Computed values

formula & system & functional & remark & resonant frequency of phonon–defect scattering [THz] \\
\hline
beta-SiC & platinum atom occupying a silicon lattice site, net charge +2 e & r²SCAN + T-matrix & not checked against measurements; the defect's scattering is probably a little low; a weak resonance can come from the cell's size & 3.4 \\